formula; space group; case; theory; remark; result
reaction Ta(N(CH3)2)3(NH3)* → Ta(N(CH3)2)2(NH3)* + N(CH3)2* on N-terminated ε-TaN(10-11); -; -; harmonic transition-state theory on r2SCAN+rVV10//rev-vdW-DF2; the same calculation in rev-vdW-DF2 missed its lab check on barriers; "lg(k_fwd/s⁻¹) at 200 °C 8.5; lg(k_fwd/s⁻¹) at 300 °C 9.3; lg(k_fwd/s⁻¹) at 400 °C 9.9; log10 kb (s⁻¹ per site, unit coverages) at 300 °C -1.5"
reaction SiH(GeH3)F-H + F⁻ (Si-H cleavage, aqueous, SiGe cluster model); -; microsolvated by 3 extra waters, 1 mol/L etchant, associative route; PBE0-D3(BJ)/SMD//B3LYP-D4; this method missed its lab check; "Gibbs energy change ΔG for forming the prereaction complex from the separated reactants at 25 °C 40.1 kJ mol⁻¹; free energy of the adduct intermediate relative to the isolated reactants at 25 °C 5.2 kJ mol⁻¹; Gibbs energy of the second transition state relative to the separated reactants (Si-O forms, Si-H breaks and 2 H transfers, 25 °C) 88.7 kJ/mol; relative Gibbs energy of the post-reaction complex (25 °C, separated reactants as zero) -69.6 kJ mol⁻¹"
amorphous InGaZnO4 (a-InGaZnO4); -; "O atom (bonded to 1 Ga and 3 Zn; 2.62 Å from the defect) at interstitial H (charge +1; as a hydroxyl; nearest metals Ga at 2.3 Å, Ga at 2.4 Å, Zn at 2.6 Å, Zn at 2.6 Å and Ga at 2.9 Å)"; r2SCAN; "not checked against measurements; a learned potential made the glass; without the cell's charged background, about 0.2 eV higher per unit of positive charge; with the core hole its sign may differ"; "initial-state chemical shift of the O 1s binding energy from its mean in the defect-free film -0.02 eV; O 1s binding energy shift without final-state effects, relative to the same atom in the absence of the defect 0.03 eV"
gas-phase EI fragmentation pathway CoH(CO)2 + e⁻ → Co(CO)2 + H⁺ + 2e⁻; -; -; PBE0-D3(BJ)//ωB97X-D3(BJ); "not checked against measurements; the double hybrid and the other functionals disagree"; 0 K thermochemical threshold energy 15.79 eV
decomposition of chemisorbed or physisorbed HfNCl3 to surface-bound HfNCl2 and Cl on Hf/N-terminated HfN(100); -; -; RPBE//rev-vdW-DF2; "this method puts whole depositions too far uphill; the program warned about an electronic state"; reaction energy with each species adsorbed separately 0.18 eV
elementary step *SiH3OC(CH3)(CHC(CH3)(O)) → *acac + *SiH3 over RuSi(110) (CsCl-type, Ru/Si-terminated); -; acac: acetylacetonate; harmonic transition-state theory on optB88-vdW//rev-vdW-DF2; "the same calculation in rev-vdW-DF2 missed its lab check on barriers; a lower, chelated state may have been missed; it probably has a faster way to split"; "lg(k_fwd/s⁻¹) at 200 °C 3.8; lg(k_fwd/s⁻¹) at 300 °C 5.4; lg(k_fwd/s⁻¹) at 400 °C 6.6"
Si–O bond scission in aqueous Si(OH)2F-OSiH3, a molecular model of SiO2, by H2O with the aid of HF; -; microsolvated by 3 extra waters, 1 mol/L etchant, associative route; ωB97M-V/C-PCM//B3LYP-D4; "this method missed its lab check; the change with temperature is unreliable"; per-bond log10 TST rate (rate in s⁻¹) for 1 M etchant at T = 80 °C -0.6
gas-phase reaction In(NMe2)3 + H2S → In(NMe2)2(SH) + HNMe2; -; -; transition-state theory on CCSD(T)//ωB97M-V; "not checked against measurements; the reactants first form a complex; the barrier from the reactants' complex may be much higher"; "log10 of the rate per molecule in s⁻¹ at a co-reactant partial pressure of 100 Pa and 200 °C 4.9; log10 of the rate per molecule in s⁻¹ at a co-reactant partial pressure of 100 Pa and 300 °C 4.4; log10 of the rate per molecule in s⁻¹ at a co-reactant partial pressure of 100 Pa and 400 °C 4.1"
m-hafnium oxide; -; Au interstitial, spin magnetic moments of 1 and 0 μB in charge states 0 and -1, respectively; HISS; "one charge is never the lowest (negative U); one vibration describes it poorly; such barriers missed their lab check, and real ones can be far lower"; "classical barrier to electron trapping by the defect in charge state 0, from configuration-coordinate curves 0.63 eV; Marcus barrier for electron capture in charge state 0 0.11 eV"
the reaction N2H4* + F* → NH2NH* + HF* on Ir(211); -; -; RPBE//rev-vdW-DF2; the top lies below the separated reactants or products; activation barrier with respect to the separately adsorbed reactants 0.25 eV
Co native oxide surface model: wurtzite CoO(0001), 5.7 OH/nm², all bridging; -; reaction O-H* + HfCl4 → O-HfCl3* + HCl, 1.40 nm² surface unit cell, gas-phase pressure of 10 Pa; transition-state theory on rev-vdW-DF2//r2SCAN+rVV10; "this method missed its lab check on sticking probabilities; includes a rearrangement of the surface; other bonds change too; the products lie above the transition state; the saddle covers only an earlier part of the step; the saddle covers only part of the step; this method nearly closes the oxide's gap; with estimated vibrations"; "Arrhenius Ea of the reaction from the adsorbed state at 250 °C 0.61 eV; log10 of the forward rate constant from the adsorbed state (s⁻¹) at 250 °C 6.5"
amorphous oxide of Ga and Zn in the atomic ratio 1:2; -; "O atom (bonded to 4 Zn; 3.75 Å from the defect) at interstitial H (charge +1; as a hydroxyl; nearest metals Zn at 2.3 Å, Zn at 2.4 Å, Ga at 2.5 Å, Zn at 2.5 Å and Zn at 2.6 Å)"; r2SCAN; "such values missed their lab check; a learned potential made the glass"; "¹⁷O QCC (C_Q) 4.65 MHz; quadrupolar asymmetry parameter ηQ 0.15"
freestanding (11-20)-oriented film of wurtzite ZnO (P63mc, 10 cation layers thick); -; each surface carrying 1 added NH3 per 29 Å²; r2SCAN+rVV10; not checked against measurements; "surface energy per unit area (mean of both faces, relative to the crystal and free NH3 at 0 K) 0.51 J/m2; energy relative to bulk wurtzite (P63mc) and isolated NH3 at 0 K 93.0 meV per cation; binding energy per adsorbed NH3 relative to the pristine film (negative for favorable binding) -1.521 eV"
amorphous In-Ga oxide (In:Ga = 1:5); -; "Ga atom (bonded to 4 O; 2.70 Å from the defect) at interstitial H (charge +1; as a hydroxyl; nearest metals Ga at 2.5 Å, Ga at 2.5 Å, Ga at 2.7 Å, Ga at 2.8 Å and Ga at 3.1 Å)"; LAK on r2SCAN geometries; "such values missed their lab check; a learned potential made the glass"; ⁷¹Ga QCC (C_Q) -16.8 MHz
reaction [In(C2H6O7P2)(H2O)4]⁺(aq) ⇌ [In(C2H6O7P2)(OH)(H2O)3](aq) + H⁺(aq); -; ligand, in any protonation state: 1-hydroxyethane-1,1-diphosphonate; PBE0-D3(BJ)/SMD//B3LYP-D4 with no outer waters and a literature proton hydration energy; "the same calculation in ωB97M-V/SMD missed its lab check; the method's mean absolute error on like measurements is 4.1 log units"; acid ionization constant (pK_a) at 25 °C 3.5
clean Ru(0001); -; I atom (bonded to 3 Ru of the surface) of reacted EtI (split into C2H5 (on Ru) and I (on Ru)), coverage 0.99 × 10¹⁴ cm⁻²; RPBE ΔSCF on r2SCAN+rVV10 geometries; "not checked against measurements; other products may be lower"; core-level I 3d5/2 binding-energy shift (relative to I bonded to C in gaseous EtI, after adding the adsorbate-free surface's work function) -1.45 eV
Si substituting for Mo at the coincidence interface of tetragonal MoSi2(110) with two sheets of graphene; -; 4:13 surface-cell matching with a 13.9° twist, graphene strained in plane by 2.1% and 1.8%, one antisite per 0.71 nm²; rev-vdW-DF2; "not checked against measurements; an idealized interface, with no sites tried inside the graphene"; E_seg,min (from a substitutional site in bulk MoSi2, negative if bound) -4.26 eV
monoclinic (P21/c) HfO2 with Sr on 3.12% of the cation sites and compensating vacancies on 1.56% of the O sites; -; clamped to the polar phase's (111) plane at 0% biaxial strain, in its own lowest orientation, one quasi-random Hf31SrO63 cell; r2SCAN; "not checked against measurements; the monoclinic phase is strongly distorted"; "average low-frequency dielectric constant at constant strain 25.6; out-of-plane static dielectric constant at constant strain, long axis about 55° and twofold axis about 55° off the film normal, the normal lying in its acute angle 20.6; average high-frequency dielectric constant ε∞ 4.48; smallest principal component of the clamped static dielectric tensor 15.7; middle eigenvalue of the static dielectric tensor at fixed strain 22.9; largest principal static dielectric constant at fixed strain 38.2"
amorphous In-Ga-Zn-O (In:Ga:Zn = 1:1:2); -; "O atom (bonded to 1 In, 1 Ga and 2 Zn; 2.57 Å from the defect) at an O vacancy holding one H (charge +1; as H on metal; the missing O was bonded to 1 In, 1 Ga and 2 Zn; nearest metals Zn at 1.9 Å, Zn at 1.9 Å, In at 2.3 Å, Ga at 2.9 Å and Ga at 3.6 Å)"; LAK on r2SCAN geometries; "such values missed their lab check; a learned potential made the glass; the sign means little, as η is near 1"; ¹⁷O QCC (C_Q) -1.96 MHz
Zr3In; Pm-3m; r2SCAN structure; PBEsol + Boltzmann transport with a constant relaxation time; the same calculation in r2SCAN missed its lab check on Hall coefficients for a constant mean free path; low-field ordinary Hall constant at 295 K (positive if hole-like) 1.91 ×10⁻¹⁰ m³/C
amorphous Si3N4 with 4.3 NH2 and 4.3 NH per nm²; -; "reaction N-H* + MoO2Cl2 → N-MoO2Cl* + HCl at a full inhibitor layer of CF3C2H4SH (bound by CF3C2H4SH + NH2* → C3H4SF3* + NH3; 3.4 per nm²), 1.16 nm² cell, gas at 10 Pa"; transition-state theory on HSE06-D3(BJ)//r2SCAN+rVV10; "not checked against measurements; an unconfirmed saddle; its edge-sharing tetrahedra may be unusually reactive; one patch of a glass that a learned potential made; the separated products may be too high; the slab has a lower form; with estimated vibrations"; "common logarithm of the net per-site reaction rate in s⁻¹ at 250 °C, competition from other reactions ignored -8.8; common logarithm of the net per-site reaction rate in s⁻¹ at 400 °C, competition from other reactions ignored -6.9; common logarithm of the net per-site reaction rate in s⁻¹ at 550 °C, competition from other reactions ignored -5.6"
the gas-phase reaction Al(acnac)3 → Al(acnac)2 + acnac; -; acnac: 4-methylamino-3-penten-2-onato; a collision-limit estimate on ωB97M-V//PBE0-D3(BJ); "not checked against measurements; the program warned about an electronic state"; "upper limit of log10 k∞ (k∞ in s⁻¹) at 200 °C -25.8; upper limit of log10 k∞ (k∞ in s⁻¹) at 300 °C -17.4; upper limit of log10 k∞ (k∞ in s⁻¹) at 400 °C -11.6"
polar orthorhombic (Pca21) Hf0.5Zr0.5O2 with Ga on 12.5% of the cation sites and compensating vacancies on 3.12% of the O sites; -; (111) film at +2% biaxial strain, one quasi-random Hf14Zr14Ga4O62 cell, single domain, axis 1 the long one and 3 along the polarization as counted from fluorite; PBEsol; "not checked against measurements; the polar phase is strongly distorted"; "elastic stiffness C11 257 GPa; elastic stiffness C22 333 GPa; elastic stiffness C33 340 GPa; elastic stiffness C23 114 GPa; elastic stiffness C13 71 GPa; elastic stiffness C12 104 GPa"
HMe-amd adsorbed on Al-terminated θ-CuAl2(001); -; HMe-amd: N,N'-dimethylacetamidine; rev-vdW-DF2; -; "shortest N-Al distance (adsorbate N, surface Al) 1.97 Å; shortest C-Al distance (adsorbate C, surface Al) 2.06 Å; r_max(C–N), adsorbate-internal bonds 1.55 Å; d_C–C of the adsorbed species 1.53 Å"
gas-phase reaction Ti(CH2tBu)(NMe2)3 → Ti(NMe2)3 + CH2tBu; -; -; a collision-limit estimate on ωB97M-V//PBE0-D3(BJ); not checked against measurements; "upper limit of log10 k∞ (k∞ in s⁻¹) at 200 °C -6.9; upper limit of log10 k∞ (k∞ in s⁻¹) at 300 °C -2.1; upper limit of log10 k∞ (k∞ in s⁻¹) at 400 °C 1.2"
amorphous SiO2 surface with an OH density of 4.1 nm⁻²; -; "reaction O-H* + HfCp(NMe2)3 → O-Hf(C5H5)(NMe2)2* + HNMe2 (HfCp(NMe2)3 = (cyclopentadienyl)tris(dimethylamido)hafnium) at a full inhibitor layer of trimethoxy(propyl)silane (bound by Si(nPr)(OMe)3 + H* → SiC5H13O2* + CH4O; 2.8 per nm²), A = 1.45 nm² per cell"; rev-vdW-DF2//r2SCAN+rVV10; "not checked against measurements; one patch of a glass that a learned potential made; the slab has a lower form"; reaction energy between isolated reactants and isolated products 1.57 eV
dinickel silicide; Pnma; freestanding 0.35-nm-thick (001)-oriented thin film, [010] transport at 300 K, 6 atomic layers, two Ni-terminated surfaces with an as-cut outer Ni–Si interlayer distance of 0.64 Å; PBEsol on rescaled r2SCAN geometries; not checked against measurements; "width-normalised Sharvin conductance GSh/W 5.56 G₀/nm; specific ballistic conductance Gb/A 1.23 ×10¹⁵ S/m²; ballistic conductance per unit area relative to bulk 1.86; conductivity ratio σ/σ_bulk assuming equal, constant relaxation times 2.38"
H interstitial near the interface of coherent Si0.5Ge0.5 on Si(001); -; 4.2 Å into the Si0.5Ge0.5 from interface 1, 2 Si neighbours at charge +1, 1 Si at charge -1; HSE06; "one site in one model; a metastable level; this method missed its lab check"; "0/-1 CTL with respect to the VBM of Si 0.56 eV; energy from the 0/-1 defect level up to the conduction band minimum of silicon 0.57 eV"
B solute at the fcc Cu Σ3 (111)[1-10] STGB (coherent twin); -; interstitial solute, N/A = 3.01 nm⁻²; PBEsol + Landauer transport; "the same calculation in r2SCAN missed its lab check on pure metals' clean boundaries; the solute hardly binds there; the solute's site lies off the boundary plane; may not be converged"; "solute-induced increase in specific grain boundary resistance 0.182 fΩ m²; RA product 0.209 fΩ m²; electron reflection coefficient R (mean) 18.9 %; area-normalised Landauer conductance, G/A 0.9034 ×10¹⁵ S/m²"
HNEtMe adsorbed on hydroxylated α-Al2O3(0001), with 15.3 bridging OH per nm²; -; coverage 0.73 × 10¹⁴ cm⁻², molecular state; RPBE-D3//r2SCAN+rVV10; not checked against measurements; adsorption energy E_ads (negative = exothermic) -0.71 eV
SiH3(NMe2) adsorbed on Si(100)-(2×1), with one Cl on each dimer atom; -; coverage 0.85 × 10¹⁴ cm⁻², molecular state; r2SCAN+rVV10; -; "deformation energy of the substrate 0.00 eV; distortion energy of the adsorbate, E_dist,ads 0.00 eV; interaction energy of the deformed adsorbate and surface -0.31 eV; nonlocal correlation contribution to the adsorption energy (dispersion) -0.21 eV"
second intermediate in the aqueous cleavage of the Si-C bond of Si(OH)3-CH2SiH3 (a cluster model of SiC or SiCO) by H3PO4; -; "3 further explicit waters, etchant at 1 mol/L, dissociative path; at this point: with the bond broken and nothing in its place"; ωB97M-V/SMD//B3LYP-D4; -; "IAO atomic charge at the Si centre 1.87 e; IAO charge q(C) of the leaving atom -0.89 e"